[r²SCAN] Cd₂ZnMgS₂Se₂ (Pm): mean Cd–neighbor distance (4 nearest neighbors) = 2.593 angstrom, mean Zn–neighbor distance (4 nearest neighbors) = 2.426 angstrom
[HSE06] Zn₂HgCdMg₂Te₆ (P2): mean Cd–neighbor distance (4 nearest neighbors) = 2.859 angstrom, mean Hg–neighbor distance (4 nearest neighbors) = 2.865 angstrom